Calculations on Sc2Ni3P4 [No. 115] with r2SCAN meta-GGA yield a mean Bader basin volume (Sc) of 10.6 Å³, a mean Bader basin volume (Ni) of 11.5 Å³ and a mean Bader basin volume (P) of 17.3 Å³. With r2SCAN meta-GGA, we obtain for Co4Ni3Pt [Pmma] a mean Bader basin volume (Co) of 10.4 Å³, a mean Bader basin volume (Ni) of 10.9 Å³ and a mean Bader basin volume (Pt) of 16.8 Å³. With r2SCAN meta-GGA, we obtain for Ho3AuO6 [P-1] a mean Bader basin volume (Ho) of 12.9 Å³, a mean Bader basin volume (Au) of 17.2 Å³ and a mean Bader basin volume (O) of 12.8 Å³. Calculations on YScAg6 [No. 12] with r2SCAN meta-GGA yield a mean Bader basin volume (Y) of 15.0 Å³, a mean Bader basin volume (Sc) of 11.5 Å³ and a mean Bader basin volume (Ag) of 21.1 Å³.